First-principles data

With DFT-r2SCAN, we obtain for the (-101) twin interface in monoclinic HfO2 a closest Hf-Hf contact distance of 3.29 angstrom, a Hf-O distance of closest approach of 2.04 angstrom and a closest O-O contact distance of 2.50 angstrom.
Calculations on the Σ59 (7-13)[11-2] symmetric tilt grain boundary in rock-salt HfN with DFT-r2SCAN yield a nearest-neighbour Hf–Hf spacing (minimum) of 2.93 angstrom, a smallest distance between an hafnium atom and any nitrogen atom of 2.11 angstrom and a nearest-neighbour N–N spacing (minimum) of 2.81 angstrom.